First-principles data

TaSn₂LaO₆ (Fm3̄m, cubic) | SCAN+rVV10 | formation energy -2.25 eV/atom
In₂ZnTa (P4/mmm, tetragonal) | r2SCAN | formation energy 0.21 eV/atom
Sr2Rh2Co (Immm) | PBEsol | formation energy -0.03 eV/atom
Al₇NiFe₂Ru₄ (C2/m, monoclinic) | r2SCAN (remark: doubtful: it includes the strain energy of another functional's geometry) | formation energy -0.61 eV/atom